PBEsol predicts that Ca₄PtAg in No. 15 ((001) biaxial strain, ε = +0.8%) has a volume per atom of 29 Å³ per atom.